Calculated properties

Q: What does LDA give for polar orthorhombic Hf₀.₅Zr₀.₅O₂ with Ce substituting for 6.25% of the cations ((111) layer under equibiaxial strain of -2%, one Hf₁₅Zr₁₅Ce₂O₆₄ special quasi-random cell, domain-wall-free switching with interchange of spacer and polar sublayers) (remark: the same calculation in r2SCAN+rVV10 missed its lab check; real films switch at far lower fields)?
A: The intrinsic switching field from the maximum slope of the energy path, forward is 8.9 MV/cm and the intrinsic coercive field for backward switching, from the steepest slope of the energy path is 8.4 MV/cm.

Task: estimate the HSE result for a vacancy–Mg defect pair (VZn–MgZn) in indium gallium zinc oxide (P2/m, #10) (Ga and Zn ordered in rows, charge -1, spin 1/2, about C1 symmetry, nucleus: O with 2 Ga at 1.87 to 2.15 Å and 2 Zn at 2.00 to 2.03 Å, 2.53 Å from the atom with the most spin) (remark: this charge is never the stable one).
Answer: ¹⁷O A-tensor eigenvalue of smallest magnitude 2.03 MHz, principal component of A(¹⁷O) with the second-largest magnitude 2.24 MHz, ¹⁷O HFC principal value Aii (greatest in magnitude) -37.3 MHz and core-polarisation term of the isotropic ¹⁷O HFCC 10.9 MHz

Q: What does ωB97X-D3(BJ) give for gaseous TeO2F (name: fluorodioxotellurium)?
A: The vibrational zero-point energy is 0.173 eV.

Q: What does optB88-vdW on rev-vdW-DF2 geometries give for an ordered monolayer of the phosphonic acid C18H39O3P (R-PO(OH)2 → RPO3H* + H*, R = octadecyl, H* on a surface anion) on pristine Cu₂O(111) (packing density 3.23 molecules/nm², 1 per supercell) (remark: not checked against measurements; a non-stoichiometric surface may be more stable; includes a rearrangement of the surface)?
A: The reaction energy per molecule relative to the uncoated surface and gas-phase molecules (negative = favorable) is -4.26 eV.

Q: What does HSE give for a N-for-O substitution (NO) in quartz (silicon dioxide) (P3₂21, #154) (charge +1, spin 1, about C1 symmetry, nucleus: O with 2 Si at 1.58 to 1.64 Å, 2.69 Å from the atom with the most spin) (remark: HSE06, which gave the structure, may spread the hole too far)?
A: The ¹⁷O A-tensor eigenvalue of smallest magnitude is 1.43 MHz, the principal component of A(¹⁷O) with the second-largest magnitude is 2.30 MHz, the ¹⁷O HFC principal value Aii (greatest in magnitude) is -5.69 MHz and the core-polarisation term of the isotropic ¹⁷O HFCC is 2.20 MHz.

Q: What does r2SCAN molecular dynamics give for one impact of a neutral 25 eV Ar atom on initially bare Si(100), with buckled dimers (p(2×2)), after adding 10.2 Cl per nm² (incident along the normal, aimed at a point 0.1 Å from the highest Si atom, on a line that passes 1.85 Å from Cl 1.0 Å above the top and 0.10 Å from Si at the top, slab at 0 K) (remark: not checked against measurements; one trajectory, not a mean)?
A: The number of the slab's bonds left broken (between the atoms that remain, after relaxing) is 0.00 and the number of new bonds in the slab (between the atoms that remain, after relaxing) is 1.

Task: estimate the harmonic transition-state theory on rev-vdW-DF2 result for HCl* + * → Cl* + H* on W(110), with * a surface site (remark: this method missed its lab check on barriers; the saddle is mainly another motion than the bond's breaking).
Answer: 300 °C reverse rate constant per site at unit coverages, log10(k/s⁻¹) -6.2 and log10 of the reaction probability per incident gas molecule at 300 °C 0.0

Task: estimate the r2SCAN ΔSCF on r2SCAN+rVV10 geometries result for a C atom (in C3H9Si; bonded to 3 H and Si; one of 3 alike) of the adsorbed product of the step O-H* + SiMe3(NMe2) → O-SiMe3* + HNMe2 on Ge(100)-(2×1):H,OH with one of each on every dimer and all OH along the same edge of the row (0.78 nm⁻² coverage) (remark: its lab check passed, but had no case like this; the product may have lower forms).
Answer: C 1s binding energy (referenced to the vacuum level of the adsorbate-free surface, calibrated to one measured line) 288.53 eV

Task: estimate the LAK on r2SCAN geometries result for monoclinic β-Ga₂O₃ (C2/m) with 8.33% of the Ga atoms replaced by Tl (3.2×10²¹ cm⁻³) (charge-neutral periodic doping, site bonded to 6 oxygen atoms, cell fixed to the undoped r2SCAN lattice, dopant site symmetry m, no spin-orbit interaction) (remark: the same calculation in HSE06 missed its lab check).
Answer: calculated Eg(doped) − Eg(undoped), taken between host-like band edges -0.299 eV

Task: estimate the CCSD(T)//ωB97X-D3(BJ) result for the gas-phase dissociative ionization e⁻ + GeMe2(vinyl) → GeMe(vinyl)⁺ + CH3 + 2 e⁻ (remark: not checked against measurements).
Answer: 0 K thermochemical threshold energy 9.95 eV

Task: estimate the CCSD(T) with measured sublimation enthalpies result for the reaction Ir(C2H4)2Cp(g) + 23/2 H2(g) → Ir(s) + 9 CH4(g).
Answer: ΔH_298K for the reaction -9.26 eV

Q: What does RPBE//r2SCAN+rVV10 give for the reaction MoOCl4 → MoOCl3* + Cl* on bare TiN(100) (1.16 nm² cell) (remark: r2SCAN+rVV10 missed its lab check on barriers; other bonds change too)?
A: The ΔE‡ relative to the separated reactants is -2.73 eV.

Q: What does r²SCAN give for a H–Mg defect pair (Hᵢ–Mg_{Hf}) in m-hafnium dioxide (charge state -1, C1 symmetry)?
A: The hydrogen–oxygen bond distance in the defect center is 0.993 Å, the d(H···O) from the defect H to the closest acceptor it faces is 1.72 Å and the net integrated spin magnetization is 0 Bohr magnetons.

Task: estimate the PBE0-D3(BJ) result for the gas-phase reaction SnCl3(NHiPr) → SnCl3(NH2) + propene (remark: not checked against measurements).
Answer: one-step enthalpy of the transition state relative to the reactants at 298 K 262.2 kJ/mol and activation entropy ΔS‡ at T = 298 K and p = 1 bar for a single step 8 J/(mol K)

Task: estimate the RPBE on r2SCAN geometries result for Na substituted at the Ta position in non-crystalline TaC (averaged over sites) (remark: not checked against measurements; a learned potential made the glass; some hops end in hardly any well; only 2 sites gave a value; sites were chosen for an easy hop of the host's atom).
Answer: Em into a neighbouring V_Ta 0.54 eV

Q: What does rev-vdW-DF2 give for Ti(CH₃CH(CH₂)CH₃)I3 adsorbed on a (110)-oriented, aluminum-terminated Al₃Ti substrate?
A: The minimum adsorbate–surface Ti–Al distance is 2.78 Å, the minimum Ti(ads)-Ti(surf) bond distance is 2.79 Å, the minimum adsorbate–surface C–Al distance is 2.13 Å, the minimum adsorbate–surface I–Al distance is 2.71 Å, the adsorbate Ti–C bond length is 2.46 Å and the longest carbon-carbon bond length in the adsorbate is 1.56 Å.

Task: estimate the scalar-relativistic r2SCAN result for an isolated neutral Co–Lu atom pair (energetically lowest electronic state obtained).
Answer: HOMO level at 1.3 Å separation -3.56 eV, HOMO level at 1.4 Å separation -3.69 eV, HOMO level at 1.5 Å separation -3.82 eV, HOMO level at 1.6 Å separation -3.96 eV, HOMO level at 1.8 Å separation -3.60 eV and HOMO level at 2 Å separation -3.55 eV

Q: What does rev-vdW-DF2 give for an adlayer of CH3O on Al-terminated γ-TiAl(110) (1.37 nm² cell) (remark: the surface itself rearranges)?
A: The electron work function at a surface coverage of 7.3 nm⁻² is 2.63 eV and the average Bader charge per adsorbate at a coverage of 7.3 nm⁻² is -0.93 e.

Q: What does rev-vdW-DF2 give for an adlayer of atomic F on Si-terminated C54-TiSi2(111) (1.36 nm² cell) (remark: the surface itself rearranges; at best metastable in rev-vdW-DF2; may be far too high, as forms that rebuild the surface were set aside)?
A: The electron work function at a surface coverage of 19.8 nm⁻² is 6.40 eV and the average Bader charge per adsorbate at a coverage of 19.8 nm⁻² is -0.84 e.

Q: What does transition-state theory on r2SCAN+rVV10 (no better than guessing on published processes) give for the initial uptake of bis(ethylcyclopentadienyl)ruthenium after the inhibitor trimethoxy(propyl)silane (100 Pa; a full layer wherever it stays) on clean W(110) vs. SiOCH modelled as methylated a-SiO₂ with 2.8 Si-CH₃/nm² and 1.4 OH/nm² (P_prec = 10 Pa) (remark: this method missed its lab check on sticking probabilities; first steps on ideal surfaces, not a film's selectivity; one patch of a glass that a learned potential made; the limits are for a further step that takes 1 s or no time; the slab may have a lower form; this approach missed its lab check on selectivity)?
A: The lower bound on the uptake rate on W(110) relative to that on SiOCH at 150 °C, as log10 is 11.8 and the upper limit of the log10 uptake-rate ratio W(110)/SiOCH at 150 °C is 15.7.

Task: estimate the r²SCAN result for the (01-12) surface of AlN (P63mc) (wurtzite structure, 18.3 Å slab, relaxed in the 1×1 cell, a corrugated cut whose sides interlock by 0.61 Å, with N outermost on both sides, on one of the slab's two faces, for the Al atom 0.33 Å below the outermost atom) (remark: may depend on the slab's thickness).
Answer: outward displacement from the ideal bulk position -0.25 Å, magnitude of the lateral shift from the unrelaxed bulk position 0.38 Å, q_Bader 2.37 e, shortest aluminum-nitrogen distance 1.767 Å and local magnetic moment 0.00 Bohr magnetons

Task: estimate the ωB97M-V//ωB97X-D3(BJ) result for gaseous SiCl2(NEtMe)⁺ (cation of: dichloro(ethylmethylamido)silicon).
Answer: ground-state multiplicity 1

Task: estimate the HSE06 (relaxed in HSE06) result for O_i in a-In-Ga-Zn-O (In:Ga:Zn = 2:1:1) (at a site where it rests at charge 0 as a peroxide ion, with O bonded to In at 2.25 Å, In at 2.27 Å, In at 2.28 Å, and O bonded to In at 2.15 Å, In at 2.59 Å, Fermi level at the conduction band minimum, against ½O2) (remark: a learned potential made the glass; not checked against measurements, and a related check on crystals missed; one site in one model).
Answer: energy required to form the defect in charge state 0 1.09 eV

Q: What does rev-vdW-DF2 give for the loss of one F atom from adsorbed SiFN(CH₃)₂ to the Co/Si-terminated CoSi(100) surface, leaving SiN(CH₃)₂* and F* (remark: this method missed its lab check)?
A: The activation barrier relative to the adsorbed reactant is 0.72 eV.